First-principles data

At the DFT-PBEsol level, cubic ZrS2 (Fm-3m, cubic) (remark: doubtful) shows a density of states within about 0.2 eV of the Fermi level of 0.177 states/eV per atom.